At the rev-vdW-DF2//r2SCAN+rVV10 level, hydroxylated monoclinic HfO$_{2}$ ($\bar{1}$11) slab, 2.3 terminal OH and 2.3 bridging OH per nm², 4.6 OH per nm² replaced by Cl (1.31 nm^2 surface supercell) shows a change in vacuum level on surface modification, aligned to the potential in the slab interior of 1.00 eV. According to B2GP-PLYP-D3(BJ)//ωB97X-D3(BJ), the dissociative attachment process e + MoSCl → Cl⁻ + MoS in the gas phase (remark: not checked against measurements) has a thermochemical threshold E$_{th}$(0 K) of 1.06 eV.